Calculated properties

TASK run on Si-site vacancy close to the SiO2/Si0.5Ge0.5(001) interface with relaxed Si0.5Ge0.5, 3.3 Å from interface 2 on the Si0.5Ge0.5 side, at a site with 2 Ge and 2 Si nearest neighbours (remark: one site in one model; a nearby site is lower; a lower state of another sort isn't counted; includes a wider rearrangement of the stack; the same calculation in HSE06 missed its lab check) finished: defect transition level (0/-1) above E_V of Si0.5Ge0.5 = 0.41 eV